Simulation summary

crystal & space group & theory & computed band gap Eg [eV] \\
\hline
CaTiMo(PO4)3 & R3c & HSE06 & 1.45 \\
NiCuAs6 & C2/m & r²SCAN & 0.00 \\
AgGa5Se8 & P-42m & HSE06 & 1.48 \\
Na2CuMgBr5 & Cmc2_1 & r2SCAN+rVV10 & 2.23 \\
Fr3Cd2Cl7 & I4/mmm & HSE06 & 3.82 \\
Th2CCl3 & C2/m & r2SCAN+rVV10 & 0.47 \\
Ni2RuPd & P4/mmm & HSE06 & 0.00 \\
AgIrCl2F4 & C2/m & HSE06 & 0.14 \\
BiFeO(AsO4) & P-1 & HSE06 & 2.73 \\
Ni2Sn & P63/mmc & HSE06 & 0.00 \\
Zr7O11N2 & P1 & HSE06 & 4.55 \\
NaLiBe2F6 & C2/c & r²SCAN & 8.51 \\